First-principles data

Calculations on a surface Ru atom (bonded to 9 Ru, and to 2 C of the adsorbate; 0.1 Å above the adsorbate-free surface's top heavy atom; one of 2 alike) beside reacted thiophene (rearranged) on uncovered (0001) face of ruthenium (coverage 0.99 per nm²) with r2SCAN on r2SCAN+rVV10 geometries (remark: other products may be lower) yield a Bader charge of Ru (ground state) of 0.09 e, a Bader charge of Ru (with the core hole, counting its charge) of -0.21 e and a range of the initial-state Ru 3d5/2 shifts over the like atoms (highest less lowest) of 0.18 eV. With RPBE//rev-vdW-DF2, we obtain for the transformation of surface-bound MoO(NH3)Cl3 into surface-bound MoO(HCl)(NH2)Cl2 on the Mo/N-terminated (001) facet of β-phase Mo2N (remark: this method puts whole depositions too far uphill) a reaction energy (each species adsorbed separately) of 1.06 eV. With LAK on r2SCAN geometries, we obtain for a Zn atom (bonded to 5 O; 2.68 Å from the defect) at interstitial H (charge +1; as a hydroxyl; nearest metals Zn at 2.4 Å, Ga at 2.5 Å, Zn at 2.7 Å, Zn at 2.7 Å and Zn at 2.7 Å) in amorphous In-Ga-Zn-O (In:Ga:Zn = 1:1:4) (remark: such values missed their lab check; a learned potential made the glass; includes a lasting rearrangement of the glass) a quadrupole coupling C_Q of ⁶⁷Zn of -19.0 MHz. With r2SCAN, we obtain for Co on Zr's site in monoclinic ZrO2 in P21/c (in its lowest form at each charge) (remark: the supercell may bias an open shell's anisotropy; a doubtful electronic state; not checked against measurements) a slope of the formation energy with tensile biaxial strain in the (001) plane (charge 0) of 107 meV/% and a slope of the formation energy with tensile strain under uniaxial stress along [100] (charge 0) of 25 meV/%. With r2SCAN+rVV10, we obtain for parallel bilayer InSe at the midpoint of the sliding path from AbbA BccB to AbbA CaaC (sites lettered from the bottom, anions in capitals) (remark: not checked against measurements) an energy relative to AbbA BccB stacking of 18.84 meV per unit cell and an interlayer spacing between the facing atomic planes of 3.265 Å. With HSE06, we obtain for a W dopant on a Hf site in monoclinic hafnium dioxide (net spin 0 μB at charge +2 and 1 μB at charge +1) a transition level above valence band (+2/+1) of 2.80 eV and a transition level below conduction band (+2/+1) of 2.92 eV. Calculations on cleavage along a (111) plane doped with As at Si sites in elemental silicon (Si) in Fd-3m, cubic (1.95 As per nm² or 1 per 4 primitive cells of the plane, neutral cell, cut between atomic planes 2.36 Å apart) with r2SCAN (remark: on a k-mesh that may miss the band edges) yield a computed band gap (at a rigid opening of 2.2 Å) of 0.36 eV. Calculations on a two-atom system of uncharged Mn and Cd in free space (lowest electronic state found, relative to the separate atoms) with scalar-relativistic ωB97M-V (remark: not checked against measurements) yield an interaction energy (2.2 Å apart) of 1.885 eV, an interaction energy (2.4 Å apart) of 0.950 eV, an interaction energy (2.6 Å apart) of 0.455 eV, an interaction energy (2.8 Å apart) of 0.194 eV and an interaction energy (3 Å apart) of 0.059 eV. Calculations on an adlayer of BH on Ni(111) (0.85 nm² cell) with rev-vdW-DF2 (remark: not checked against measurements; the surface itself rearranges; at best metastable in rev-vdW-DF2) yield a mean formation energy per adsorbate (23.6 per nm², against BH3(g) and H2(g)) of -1.16 eV. Calculations on gaseous InH2(NHMe) (name: dihydrido(methylamido)indium) with ωB97X-D3(BJ) yield a In-H distance (center to ligand) of 1.709 Å, a In-N distance of 2.005 Å, a H-In-H angle of 130 degrees, a smallest H-In-N angle of 114 degrees and a largest H-In-N angle of 116 degrees. With r2SCAN+rVV10, we obtain for the reaction In(SCH3)* + CH3SH(g) → In(SCH3)2* + H* (on O) at a top In atom (originally bonded to 5 O) on bare bixbyite In2O3(111) (1.78 nm² cell) (remark: not checked against measurements; a state may be metastable) a reaction energy of the ligand's uptake of -1.59 eV. Calculations on an O atom (bonded to 2 Ga and 1 Zn; 2.63 Å from the defect) at interstitial H (charge -1; as H on metal; nearest metals Zn at 1.8 Å, In at 2.0 Å, Zn at 2.1 Å, Ga at 3.1 Å and Ga at 3.4 Å) in amorphous InGaZnO4 quenched at 3 K/ps with r2SCAN (remark: such values missed their lab check; a learned potential made the glass; usually not the lowest form at this charge; includes a lasting rearrangement of the glass) yield a quadrupole coupling C_Q of ¹⁷O of 5.28 MHz and a field-gradient asymmetry η of 0.62. Calculations on monolayer H-MoTe2 on a polar monolayer of CuInP2S6 (√3×√3 on 1×1 cells, rotated by 30°, the polar layer strained to fit, the polar layer's dipole towards H-MoTe2, which lies on its side with the Cu) with rev-vdW-DF2 with spin-orbit coupling (remark: not checked against measurements) yield a valence band offset (H-MoTe2's edge minus the polar layer's) of 0.950 eV, a valence band edge of H-MoTe2 relative to the vacuum below the polar layer of -5.535 eV, a conduction band offset (H-MoTe2's edge minus the polar layer's) of 0.187 eV and a conduction band edge of H-MoTe2 relative to the vacuum below the polar layer of -4.519 eV. Calculations on the reaction C2* → 2 C* on Si-terminated CoSi2(111) with harmonic transition-state theory on optB88-vdW//rev-vdW-DF2 (remark: the same calculation in rev-vdW-DF2 missed its lab check on barriers; the saddle has no imaginary mode on a rigid slab; the barrier may be too low, as DFT didn't follow the whole path) yield a log10 of the forward rate constant in s⁻¹ (200 °C) of -10.8, a log10 of the forward rate constant in s⁻¹ (300 °C) of -6.7 and a log10 of the forward rate constant in s⁻¹ (400 °C) of -3.8. Calculations on the reaction Ti(HCOO)4* + 4 H* (on O) → Ti vacancy holding 4 H + Ti(HCOO)4(g) at a top Ti atom (originally bonded to 5 O) on unmodified anatase TiO2(101) (1.55 nm² cell) with ωB97M-V//r2SCAN+rVV10 (remark: not checked against measurements; the last uptake includes an O atom's return to its site) yield a desorption energy of the etch product of 3.87 eV. Calculations on Al(CH3CH(CH2)CH3)2Cp adsorbed on Al-terminated θ-CuAl2(001) with r2SCAN+rVV10//rev-vdW-DF2 (remark: the same calculation in rev-vdW-DF2 missed its lab check) yield a formation energy (against Al(CH3CH(CH2)CH3)2Cp(g)) of -1.29 eV and a formation energy (against Al(s), CH4(g) and H2(g)) of 10.98 eV. With r2SCAN+rVV10, we obtain for Hf0.5Zr0.5O2 in the polar orthorhombic (Pca2₁) phase with anion-site N (6.25%) and compensating vacancies on 3.12% of the O sites (stress-free, one quasi-random Hf16Zr16O58N4 cell, lowest unconstrained path found for polarization reversal in 32 formula units) (remark: not checked against measurements) a switching barrier of 42.2 meV per formula unit. With r2SCAN+rVV10, we obtain for Y/Ga co-doped ZrO2 (6.25/6.25 cat.%, antipolar o-phase, Pbca) with 3.12% of its O sites vacant for charge balance (stress-free, one quasi-random Zr28Y2Ga2O62 cell) (remark: not checked against measurements) a shortest edge of the pseudocubic cell of 5.063 Å, a middle edge of the pseudocubic cell of 5.111 Å and a longest edge of the pseudocubic cell of 5.209 Å. With r2SCAN+rVV10, we obtain for polar orthorhombic (Pca21) ZrO2 with Y on 6.25% of the cation sites and Ta on 6.25% of the cation sites ((001) film at +2% biaxial strain, one quasi-random Zr28Y2Ta2O64 cell, single domain, axis 1 the long one and 3 along the polarization as counted from fluorite) (remark: not checked against measurements) a piezoelectric constant d33,f of a clamped film (along its normal) of -7.21 pm/V. Calculations on a supported In_5 cluster on bare α-Al2O3(0001) (lowest flat-lying form) with r2SCAN+rVV10 (remark: the flat form isn't level) yield a shortest In-In distance within the cluster of 2.82 Å, a shortest distance to a surface O atom of 2.39 Å, a net Bader charge on the cluster of 0.57 e, a net Hirshfeld spin moment on the cluster of 0.9 μB and an adhesion energy against the free cluster frozen in this shape (positive if bound) of 5.70 eV. Calculations on a W atom (in Cl5W; bonded to 5 Cl, and to O of the surface) of reacted WCl6 (split into Cl5W (on Ir and O) and Cl (on Ir)) on (2×2) phase of fcc-site O on Ir(111) at 1/4 ML coverage (coverage 0.98 per nm²) with r2SCAN on r2SCAN+rVV10 geometries (remark: other products may be lower) yield a Bader charge of W (ground state) of 2.46 e, a Bader charge of W (with the core hole, counting its charge) of 2.02 e and an adsorbate's gain of Bader electrons with the core hole (which overstates the charge transfer) of 1.17. With LAK on r2SCAN geometries, we obtain for an In atom (neighbours O at 2.14, 2.14, 2.14, 2.16, 2.21 and 2.28 Å; nearest metal Zn at 3.03 Å; 5.08 Å from the defect) at an O vacancy (charge +1; the missing O was bonded to 1 In and 2 Ga; nearest metals Ga at 1.8 Å, In at 2.3 Å, Ga at 3.0 Å, Zn at 3.1 Å and Ga at 3.4 Å) in amorphous In-Ga-Zn-O (In:Ga:Zn = 1:1:2) (remark: not checked against measurements; a learned potential made the glass; it may ionize in a larger cell; the isotropic part lacks core polarization; this form is never the stable one in HSE06) an isotropic ¹¹⁵In hyperfine coupling of 98.0 MHz, a principal ¹¹⁵In hyperfine value (smallest in size) of 97.0 MHz, a principal ¹¹⁵In hyperfine value (middle in size) of 97.0 MHz and a principal ¹¹⁵In hyperfine value (largest in size) of 102 MHz. With ωB97X-D3(BJ), we obtain for gaseous GaOCl⁺ (doublet, cation of: chlorooxogallium) a Ga-O distance of 1.754 Å, a Ga-Cl distance of 2.014 Å and a Cl-Ga-O angle of 180 degrees. With ωB97M-V//ωB97X-D3(BJ), we obtain for SeH⁺ → Se⁺ + H in the gas phase (remark: not checked against measurements) a dissociation energy at 0 K of 3.13 eV. With PBEsol, we obtain for a 2-atom copper nucleus on the clean TaC(100) surface (lowest form found, unreacted with the surface) (remark: the same calculation in r2SCAN+rVV10 missed its lab check) a binding energy per atom against isolated adatoms (positive if bound) of 0.53 eV, an energy to detach one atom as an isolated adatom of 1.07 eV, an energy per atom relative to the bulk metal of 0.93 eV and a binding energy per atom against free atoms (positive if bound) of 3.14 eV. With r2SCAN+rVV10//rev-vdW-DF2, we obtain for CH3NC(CH3)NCH2* on Al/Sc-terminated Al3Sc(111) precovered with 12.1 N*/nm² (1.16 nm² cell) (remark: the same calculation in rev-vdW-DF2 missed its lab check on clean surfaces; the surface itself rearranges; the layer has a lower arrangement that the search missed; may include a further rebuilding of the surface) an adsorption energy (negative if bound) of -4.85 eV and a change in adsorption energy from the clean surface (positive if weaker) of -1.53 eV. Calculations on HCl adsorbed on graphite(0001) (coverage 0.77 per nm², intact) with RPA@PBEsol//r2SCAN+rVV10 (remark: not checked against measurements) yield an adsorption energy (negative if bound) of -0.13 eV. Calculations on the gas-phase reaction Ti(CH3CH(CH3)O)4 → Ti(CH3CH(CH3)O)3 + CH3CH(CH3)O with ωB97M-V//PBE0-D3(BJ) (remark: not checked against measurements) yield a reaction enthalpy at 298 K of 390.0 kJ/mol. With PBEsol on r2SCAN geometries, we obtain for an O vacancy (4.2 Å into the monoclinic HfO2(010) from the electrode's outer plane; nearest its centre are O at 2.0 Å, Hf at 2.2 Å and O at 2.2 Å) in a stack of MIM structure with a monoclinic HfO2(010) dielectric and TiN(001) electrodes (remark: atoms' shifts narrowly missed their lab check; one small model of the interface; the stack has a lower, rebuilt form; atoms move off their sites) an initial-state O 1s binding-energy shift caused by the defect (one atom 2.8 Å from the defect's centre, the lower in value of 2 sorts there) of -0.13 eV, an initial-state O 1s binding-energy shift caused by the defect (one atom 2.8 Å from the defect's centre, the higher in value of 2 sorts there) of 0.12 eV, an initial-state Hf 4f binding-energy shift caused by the defect (one atom 3.2 Å from the defect's centre) of 0.21 eV, an initial-state O 1s binding-energy shift caused by the defect (one atom 3.2 Å from the defect's centre) of 0.19 eV, an initial-state Hf 4f binding-energy shift caused by the defect (one atom 3.3 Å from the defect's centre) of 0.06 eV and an initial-state O 1s binding-energy shift caused by the defect (one atom 3.3 Å from the defect's centre) of 0.05 eV. Calculations on monoclinic (P21/c) ZrO2 with Al on 6.25% of the cation sites, compensating vacancies on 1.56% of the O sites and uncompensated vacancies on 3.12% of the O sites (stress-free, one quasi-random Zr30Al2O61 cell) with r2SCAN+rVV10 yield a monoclinic angle of 99.2 degrees and a volume per cation site of 34.56 Å³. Calculations on the reaction cyclo[CH2CH2CHCHCH]* → CpH* + H* on Si-terminated C49-TiSi2(021) (axes a < c < b) with RPBE//rev-vdW-DF2 yield an activation barrier from the adsorbed reactant of 0.99 eV. Calculations on adsorbed TaI3 on ε-TaN(10-11) (N termination) with detailed balance with unit sticking on optB88-vdW//rev-vdW-DF2 (remark: the same calculation in rev-vdW-DF2 missed its lab check on binding energies; some starts fell apart, so it may be short-lived) yield a log10 of the desorption rate constant in s⁻¹ (200 °C) of -51.1, a log10 of the desorption rate constant in s⁻¹ (300 °C) of -38.9 and a log10 of the desorption rate constant in s⁻¹ (400 °C) of -30.3.